Computed values

r2SCAN+rVV10 with HSE06 band edges gives a fcc Au(110)/cubic InP(110) stack (remark: this method failed a lab check: a barrier's change between two metals on one substrate) an electron barrier height of 0.39 eV and a hole barrier height of 0.99 eV. Experiment gives Au on InP a Schottky barrier for electrons of 0.52 eV ((110) face, 300 K, n-type, vacuum-cleaved surface, photoresponse) and a Schottky barrier for holes of 0.76 eV (300 K, vacuum cleaved, C-V).

r2SCAN with HSE06 band edges gives Co2Si on 4H-SiC(000-1) (remark: this method failed its lab check) an electron barrier height of 1.30 eV and a hole barrier height of 1.84 eV.

r2SCAN+rVV10 with HSE06 band edges predicts that an orthorhombic Cu2SnTe3(010)/tetragonal MnO2(110) stack (remark: this method failed a lab check: a barrier's change between two metals on one substrate) has an electron barrier height of 0.39 eV and a hole barrier height of 1.38 eV.

r2SCAN+rVV10 with HSE06 band edges predicts that a D022 NbGa3(001)/orthorhombic Sr2Nb2O7(010) stack (remark: this method failed a lab check: a barrier's change between two metals on one substrate) has an electron barrier height of 0.03 eV and a hole barrier height of 4.03 eV.

r2SCAN with HSE06 band edges predicts that a ScAs/ZnSe(110) Schottky junction (remark: this method failed a lab check: a barrier's change between two contacts on one III–V crystal; this method failed a lab check: a barrier's change between two nitrides or other such compounds on Si or Ge) has an electron barrier height of 0.68 eV and a hole barrier height of 1.61 eV.

r2SCAN+rVV10 with HSE06 band edges predicts that an orthorhombic W2C(101)/cubic CsBr(110) stack (remark: this method failed a lab check: a barrier's change between two metals on one substrate) has an electron barrier height of 1.36 eV and a hole barrier height of 4.20 eV.

r2SCAN with HSE06 band edges gives an Au3In/Si(110) Schottky junction (remark: this method failed its lab check) an electron barrier height of 0.70 eV and a hole barrier height of 0.42 eV.

r2SCAN with HSE06 band edges gives a Hf4CuSi4/diamond(110) Schottky junction (remark: this method failed its lab check) an electron barrier height of 4.26 eV and a hole barrier height of 1.04 eV.

r2SCAN with HSE06 band edges predicts that Nb5Sb4 on Si(111) (remark: this method failed its lab check) has an electron barrier height of 0.34 eV and a hole barrier height of 0.78 eV.

r2SCAN+rVV10 with HSE06 band edges predicts that a tetragonal ZrSiSe(001)/cubic Lu2O3(100) stack (remark: this method failed a lab check: a barrier's change between two metals on one substrate) has an electron barrier height of 2.37 eV and a hole barrier height of 3.34 eV.

r2SCAN with HSE06 band edges gives a K/6H-SiC(000-1) Schottky junction (remark: this method failed its lab check) an electron barrier height of 2.93 eV and a hole barrier height of -0.02 eV.

r2SCAN with hybrid band edges predicts that In2Zn2O5 on GaN (remark: a learned potential made the glass; this method failed a lab check: barrier for electrons) has a conduction band discontinuity (insulator relative to the semiconductor) of -1.579 eV.

r2SCAN+rVV10 with HSE06 band edges gives TiAl(101) on Sr-ended SrZrO3(101) (orthorhombic perovskite structure) an electron barrier height of 0.99 eV.

r2SCAN with HSE06 band edges predicts that VB on 4H-SiC(000-1) (remark: this method failed its lab check) has an electron barrier height of 1.11 eV and a hole barrier height of 2.03 eV.

r2SCAN+rVV10 with HSE06 band edges gives Na(110) on SiC(110) (zinc blende structure) an electron barrier height of 0.35 eV.

r2SCAN with HSE06 band edges predicts that Ni on SiGe(001) has an electron barrier height of 0.76 eV and a hole barrier height of 0.27 eV.

r2SCAN with HSE06 band edges predicts that a ScCu2Ga/SiGe(100) Schottky junction (remark: this method failed its lab check) has an electron barrier height of 0.46 eV and a hole barrier height of 0.57 eV.

r2SCAN with HSE06 band edges predicts that PtGe on Si(111) has an electron barrier height of 0.66 eV and a hole barrier height of 0.46 eV.

r2SCAN+rVV10 with HSE06 band edges predicts that a hexagonal NbSi2(10-11)/orthorhombic ZnSiN2(010) stack (remark: this method failed a lab check: a barrier's change between two metals on one substrate) has an electron barrier height of 2.33 eV and a hole barrier height of 2.55 eV.

r2SCAN+rVV10 with HSE06 band edges predicts that a cubic RuAl(110)/perovskite YCrO3(100) stack (remark: this method failed a lab check: a barrier's change between two metals on one substrate) has an electron barrier height of 1.41 eV and a hole barrier height of 3.02 eV.

r2SCAN with HSE06 band edges predicts that Nb2AlC on 4H-SiC(0001) (remark: this method failed its lab check) has an electron barrier height of 0.59 eV and a hole barrier height of 2.54 eV.

r2SCAN+rVV10 with HSE06 band edges predicts that an orthorhombic CaAg(010)/trigonal Li2ZrF6(10-10) stack (remark: this method failed a lab check: a barrier's change between two metals on one substrate) has an electron barrier height of 0.52 eV and a hole barrier height of 8.47 eV.

r2SCAN+rVV10 with HSE06 band edges gives Pm-3n V3Sn(111) on Fm-3m CeO2(111) (remark: this method failed a lab check: a barrier's change between two metals on one substrate) an electron barrier height of 0.74 eV and a hole barrier height of 2.74 eV.

r2SCAN+rVV10 with HSE06 band edges gives a rhombohedral MoB2(10-14)/tetragonal BaTiO3(210) stack (remark: this method failed a lab check: a barrier's change between two metals on one substrate) an electron barrier height of 0.28 eV and a hole barrier height of 3.01 eV.